DFT results

With DFT-r2SCAN, we obtain for the P21/c monoclinic phase of ZrO2 with Zn dopants on 3.12% of cation sites and Mo co-dopants on 3.12% (fully relaxed Zr30ZnMoO64 supercell, one special quasi-random structure) (remark: not checked against measurements) an energy relative to the polar o-phase (Pca2_1) of -45.7 meV per formula unit. Calculations on the P21/c monoclinic phase of ZrO2 with Si dopants on 3.12% of cation sites and Sn co-dopants on 3.12% (fully relaxed Zr30SiSnO64 supercell, one special quasi-random structure) with r2SCAN+rVV10 (remark: not checked against measurements) yield an energy relative to the polar o-phase (Pca2_1) of -30.3 meV per formula unit. With HSE06 on r2SCAN+rVV10 geometries, we obtain for non-polar orthorhombic (Pbcn) HfO2 with C on 3.12% of the anion sites and compensating vacancies on 3.12% of the O sites (fully relaxed Hf32C2O60 supercell) (remark: not checked against measurements) an energy relative to the polar o-phase (Pca2_1) of 36.3 meV per formula unit. Calculations on Pbcn-phase HfO2:Sr, 3.12% cation-site substitution, 1.56% compensating V_O and 1.56% uncompensated V_O on the O sublattice (fully relaxed Hf31SrO62 supercell, one special quasi-random structure) with DFT-r2SCAN (remark: not checked against measurements) yield an energy relative to the polar o-phase (Pca2_1) of 43.9 meV per formula unit.